{"formula": "wurtzite GaN", "case": "complex formed by a scandium dopant on a gallium site and a manganese dopant on a gallium site (Sc_Ga–Mn_Ga), charge 0, spin 2, about Cs symmetry, nucleus: Ga with 4 N at 1.94 to 1.95 Å, 3.13 Å from the atom with the most spin, mean of 2 alike", "xc": "PBEsol on HSE06 geometries", "remark": "the isotropic part lacks core polarization", "A_iso(⁶⁹Ga) [MHz]": 18.2, "dipolar hyperfine coupling T(⁶⁹Ga) (A∥ = A_iso + 2T) [MHz]": 0.99}